| Compound | System | Functional | Remark | Result |
|---|---|---|---|---|
| α-cristobalite SiO2(101) with 4.9 single silanols per nm² | reaction O-Zr(NMe2)3* + H2O → O-Zr(NMe2)2(OH)* + HNMe2 (co-reactant's ligand exchange; following O-H* + Zr(NMe2)4 → O-Zr(NMe2)3* + HNMe2; the grafted Zr is bonded to one O and one OH of the surface), 1.63 nm² cell | ωB97M-V//r2SCAN+rVV10 | not checked against measurements; includes a rearrangement after desorption; other bonds change too; the starting surface has a lower form | energy of desorption of the gaseous product -0.23 eV |
| (100)-(2×1) Si₀.₅Ge₀.₅ with one Cl on each dimer atom | etch step (*Si)SiCl3 → *SiCl + SiCl2(g) (SiCl2 leaving; once the site has reacted with 2 Cl2), 1.22 nm² cell | RPBE//r2SCAN+rVV10 | r2SCAN+rVV10 missed its lab check on desorption; a better way to the gas may need less; includes the strain of a crowded layer; one random arrangement of the alloy | ΔE_des of the gaseous product -0.59 eV |
| Si(100)-(2×1), with one H on each dimer atom | etch step (*O)(*Si)(*SiH)SiF + HF(g) + H2O(g) → (*Si)(*SiH)SiF2···*OH + H2O(g) (HF adding across the Si-O back bond, with H2O as the proton's relay; O inserted in one of its back bonds), 1.18 nm² cell | RPBE//r2SCAN+rVV10 | not checked against measurements; a better way to the gas may need less | desorption energy E_des of the volatile product 0.35 eV |